According to transition-state theory on optB88-vdW//r2SCAN+rVV10 (no better than guessing on published processes), the initial uptake of bis(ethylcyclopentadienyl)ruthenium after the inhibitor (dimethylamino)trimethylsilane (100 Pa; a layer with a one-molecule gap in each cell wherever it stays, which leaves SiOCH with none) on TiN(111), with a full layer of NH in the places of the next N versus methylated amorphous SiO2 (a model of SiOCH), with 2.8 Si-CH3 and 1.4 OH per nm² (precursor pressure at the surface 10 Pa) (remark: r2SCAN+rVV10 missed its lab check on sticking probabilities; first steps on ideal surfaces, not a film's selectivity; one patch of a glass that a learned potential made; the slab may have a lower form; this approach missed its lab check on selectivity; uptake on NH-covered TiN may be too low; uptake on SiOCH may be too high) has a log10 of the uptake rate on NH-covered TiN over that on SiOCH (250 °C) of -6.6 and a log10 of the uptake rate on NH-covered TiN over that on SiOCH (350 °C) of -6.2.